Pb4SbP3 (space group P-3), temperature: 600, bands: hse06, carriers: holes, doping: 19; r²SCAN's bands fitted to HSE06's (with spin-orbit coupling); band gap of the bands used, in HSE06 with spin-orbit coupling: 0.72 eV
PtSb<sub>2</sub>Te<sub>5</sub> (space group P-3m1, No. 164); r²SCAN+rVV10; net magnetic moment: 0.00 μB/atom
SrSiTeO<sub>6</sub>(11-22) surface (space group P312, No. 149); r2SCAN; surface energy: 1.05 J/m2
ReSeS(001) surface (space group C2/c, No. 15); r²SCAN+rVV10; ionization energy: 5.52 eV
Ba<sub>3</sub>CaAlO<sub>4</sub>(AsO<sub>4</sub>) (space group Pc, No. 7); r2SCAN; density: 5.10 g/cm³; energy above competing phases: 41 meV/atom; cohesive energy: 5.50 eV/atom
MgHf2N3 (space group C2/m); r2SCAN; least plasma energy over polarisations: 5.03 eV; ratio of the second-greatest to the greatest of the three principal plasma energies: 0.95; share of sunlight that a flat surface absorbs: 46 %; transmittance of daylight through a film 200 nm thick: 7 %; plasmonic quality −ε1/ε2 at 555 nm: 0.00; reflectance at 555 nm: 9 %
scheelite-type SrMoO<sub>4</sub>; r2SCAN; lattice thermal conductivity in its best direction at 300 K by the Boltzmann equation in r2SCAN: 3.89 W/(m K)
Ga<sub>4</sub>As<sub>2</sub>O<sub>11</sub> (space group P2<sub>1</sub>/c, No. 14); r2SCAN; net magnetic moment: 0.00 μB/atom
YAgTe<sub>2</sub> (space group P-42<sub>1</sub>m, No. 113), temperature: 600, bands: hse06, carriers: holes, doping: 19; perturbation theory (r²SCAN); electronic permittivity, as AMSET was given it: 9.7
Co<sub>2</sub>P(111) surface (space group Fm-3m, No. 225), NM calculation; r2SCAN; surface energy: 2.13 J/m2
Sc3HfIr8Al4 (space group Pm-3m); r2SCAN; net magnetic moment: 0.00 μB/atom
BiB<sub>2</sub>S<sub>4</sub> (space group P4/nnc, No. 126); r2SCAN; calculated band gap: 2.35 eV
NaAu (space group Fm-3m, No. 225); HSE06; volume: 27.4 Å³/atom
Li3Zr2NbIrPt2Ga3 (space group Imm2); r2SCAN; volume: 15.2 Å³/atom
Sc<sub>2</sub>Zr<sub>8</sub>Ir<sub>9</sub>AuSb<sub>10</sub> (space group Cm, No. 8); HSE06, on the structure from r²SCAN+rVV10; electronic permittivity in HSE06: 13.94
LaIr<sub>4</sub>Sn<sub>2</sub>GeSb<sub>9</sub> (space group P1, No. 1), temperature: 300; Boltzmann equation in PET-MAD, on a structure that the potential relaxed and DFT didn't; mean lattice thermal conductivity at 300 K by the Boltzmann equation in a learned potential: 1.95 W/(m K); lattice thermal conductivity in its best direction at 300 K by the Boltzmann equation in a learned potential: 2.08 W/(m K); lattice thermal conductivity in its worst direction at 300 K by the Boltzmann equation in a learned potential: 1.73 W/(m K); ratio of the best direction's lattice thermal conductivity to the worst's at 300 K by the Boltzmann equation in a learned potential: 1.20; mean lattice thermal conductivity with one isotope of each element at 300 K by the Boltzmann equation in a learned potential: 1.96 W/(m K); mean width of the phonons, as a share of their frequency, at 300 K by the Boltzmann equation in a learned potential: 1.12 %